With rSCAN, we obtain for the (100) surface of HfO2 (space group P42/nmc) (8.9 Å film) an ionization potential of 5.36 eV.
With HSE06@PBE, we obtain for Sn2Ge3S2Te3(010) surface (space group Cm, #8) (film thickness 6.2 Å) an ionization potential of 4.57 eV.
Calculations on wolframite indium orthotantalate(001) surface (space group P2/c, #13) (film thickness 7.8 Å) with DFT-PBE yield an ionization potential of 6.56 eV.
Calculations on HfSiC2(11-20) surface (space group P6_3mc, #186) (film thickness 6.6 Å) with DFT-PBE yield an ionization potential of 3.68 eV.
Calculations on the (100) surface of GeSc2Se2Te2 (space group Imm2) (8.6 Å film) with rVV10 yield an ionization potential of 4.74 eV.
With DFT-PBE, we obtain for the (11-20) face of NaYS2 (sodium yttrium sulfide) (space group R-3m, #166) (film thickness 4.0 Å) an ionization potential of 5.64 eV.
With DFT-PBE, we obtain for germanium-I(111) surface (H-terminated 13.1 Å slab) an ionization potential of 4.26 eV.
With DFT-PBEsol, we obtain for AlGaN2(100) surface (space group Pmn2_1, #31) (film thickness 6.3 Å) an ionization potential of 5.91 eV.
Calculations on an isolated sheet of Pt2SSe3 (space group Cm, #8) (2-layer-thick film) with r²SCAN+rVV10 (remark: doubtful) yield an ionization potential of 5.71 eV.
Calculations on Al2CaSi2(11-20) surface (space group P-3m1, #164) (film thickness 4.1 Å) with DFT-PBEsol yield an ionization potential of 4.41 eV.
Calculations on the (001) surface of GaAlS3 (space group C2/m) (20.6 Å film) with DFT-PBE yield an ionization potential of 6.51 eV.
Calculations on an isolated sheet of BiSbTe3 (space group R3m, #160) (2-layer-thick film) with r²SCAN+D4 (remark: doubtful) yield an ionization potential of 5.04 eV.
Calculations on the (11-20) surface of InGaAs2 (space group P3m1) (10.4 Å film) with DFT (r2SCAN) yield an ionization potential of 5.25 eV.
With SCAN, we obtain for a sheet of SbVC2 (space group R3m) (3 layers) (remark: doubtful) an ionization potential of 5.78 eV.
Calculations on the (110) surface of zinc-blende GaAs (space group F-43m) (4.1 Å film) with DFT (r2SCAN) yield an ionization potential of 5.52 eV. Measurements on it find an ionisation energy of 5.47 eV ((110) face, 300 K, photoelectric threshold).
With rev-vdW-DF2, we obtain for a thin (11-20)-oriented layer of AlBN2 (thickness ≈ 7 Å) an ionization potential of 5.15 eV.